First-principles data

Al1 C2 Ti1 V2 (space group P63/mmc, #194)
functional: MACE-MPA-0 (machine-learned potential)
modulus of rigidity (Hill average): 134.5 GPa
E_Hill: 332.9 GPa
elastic stiffness coefficient c11: 389.3 GPa
elastic stiffness coefficient c12: 112.7 GPa
elastic stiffness coefficient c13: 137.9 GPa
elastic stiffness coefficient c33: 345.2 GPa

C2 Hf1 N2 W3 (space group R-3m, #166)
functional: LDA
density of states N(E) averaged over approximately EF ± 0.2 eV: 0.549 states/eV per atom

Co1 Ge1 (space group P63/mmc, #194), started as P63/mmc
functional: PET-OMat-S (machine-learned potential)
ΔE (vs. C2/m phase): 49.05 meV/atom

Fe2 Lu1 O5 Sr1 (space group P4/mmm, #123)
functional: HSE06
remark: doubtful: it includes the strain energy of another functional's geometry
E_form: -2.42 eV per atom

Hf2 Re1 Rh1 (space group P4/mmm, #123)
functional: rSCAN
V/N: 17.3 A^3/atom

Al5 Co4 Ta1 (space group P4/mmm, #123), -0.5% biaxial strain in the (001) plane
functional: r2SCAN
V/N: 12.2 A^3/atom

Cr1 Nb3 (space group C2/m, #12)
functional: PBEsol
lowest optical phonon frequency at Γ (imaginary shown as negative): 165.8 cm-1

Sn1 Te8 Ti1 Zr2 (space group C2/m, #12), +3% biaxial strain in the (001) plane, other dimensions held
functional: rev-vdW-DF2
computed E_gap: 0.00 eV

Hf1 Pt1 S8 Sn2 (space group P2/m, #10)
functional: SCAN+rVV10
harmonic mean of the directional hole effective masses: 1.101 m_e

stannite Cu2HgGeS4 (space group I-42m), -1% biaxial strain in the (100) plane
functional: PET-OMat-S (machine-learned potential)
strain energy per atom: 0.876 meV/atom
average in-plane stress (σxx + σyy)/2 (tensile > 0): -0.688 GPa

GaAlAs2 (space group P3m1), on the lattice of InAlAs2
functional: GW (G0W0@r²SCAN)
computed E_gap: 1.08 eV

Al1 As1 In2 Sb2 (space group P3m1, #156)
functional: BEEF-vdW
power reflection coefficient at 589 nm: 40.73 %
index of refraction n for 589 nm light: 3.683
extinction coefficient κ (λ = 589 nm): 1.711
index of refraction n for 193 nm light: 0.760
extinction coefficient κ (λ = 193 nm): 1.990

In2 Sb5 (space group R-3m, #166)
functional: PET-OMAD-S (machine-learned potential)
elastic stiffness coefficient c44: 9.82 GPa
Poisson's ratio (Voigt–Reuss–Hill average): 0.420
speed of sound (longitudinal, polycrystalline): 2.860 km s⁻¹
shear sound speed (polycrystalline): 1.064 km s⁻¹
elastic Debye temperature θD: 121.1 K

Ba4Si2N4Br2ICl (space group P1)
functional: HSE06
computed E_gap: 3.76 eV

Ba2Mg6Si2Ge (space group Cm)
functional: r2SCAN
E_form: -0.32 eV per atom

Ga1 In1 S2 Se1 (space group Cm, #8)
functional: HSE06
computed smallest valence-to-conduction band gap at the same k-point: 1.491 eV
harmonic mean of the directional hole effective masses: 0.864 m_e

Pb2HgO2Cl2 (space group C2/m), +2.4% biaxial strain in the (010) plane
functional: HSE06
computed smallest valence-to-conduction band gap at the same k-point: 3.705 eV
optical transition energy (median): 7.364 eV

O1 P1 Ru1 Y1 (space group P4/nmm, #129), -0.5% biaxial strain in the (001) plane
functional: PBEsol
density of states N(E) averaged over approximately EF ± 0.2 eV: 0.312 states/eV per atom
strain energy per atom: 0.616 meV/atom
average in-plane stress (σxx + σyy)/2 (tensile > 0): -1.283 GPa

C4H12I4N2 (space group P-1)
functional: vdW-DF-cx
computed E_gap: 1.69 eV

Li4 Mg1 P2 (space group P42/mnm, #136)
functional: EV93
harmonic mean of the directional hole effective masses: 0.541 m_e

InNbO4 (space group Cc)
functional: SevenNet-0 (machine-learned potential)
relative energy E_rel (reference: P2/c ordering): 48.04 meV/atom

C12H4F4Cl2O2 (space group P-1, #2), at 4 GPa
functional: r²SCAN+D3(BJ)
V/N: 10.3 A^3/atom

Co1 Si1 Sm1 (space group P4/nmm, #129)
functional: PBEsol
magnetic moment per atom: 2.02 Bohr magnetons per atom

Au2 Ge1 S2 Se2 Sr1 (space group P1, #1)
functional: WC
conduction-band effective mass: 0.41 m_e